formula; system; functional; remark; d_min(Si–Si) [Å]; max. Si-Si bond distance [Å]; d(Si–N_ads) [Å]
p(2×2) asymmetric-dimer reconstruction of clean Si(100); "surface Si atom (bonded to 3 Si, and to N of the adsorbate; 0.4 Å below the adsorbate-free surface's top heavy atom) beside reacted SiH(NMe2)3 (split into C4H13N2Si (on Si) and C2H6N (on Si)), θ = 0.85 nm⁻²"; r2SCAN+rVV10; other products may be lower; 2.34; 2.40; 1.93